Calculated properties

With transition-state theory on RPBE//r2SCAN+rVV10, we obtain for the etch step CF4(g) → CF3 (near the surface, with no covalent bond to it) + F (on 1 Ti) (CF4 breaking its C-F bond) on clean (100) surface of TiC (1.21 nm² cell) (remark: not checked against measurements) a log10 of the rate per vacant site in s⁻¹ for barrier crossing from the gas phase, 1 Torr and 25 °C of -28.6, a log10 of the rate per vacant site in s⁻¹ for barrier crossing from the gas phase, 1 Torr and 250 °C of -14.7 and a log10 of the rate per vacant site in s⁻¹ for barrier crossing from the gas phase, 1 Torr and 600 °C of -7.0.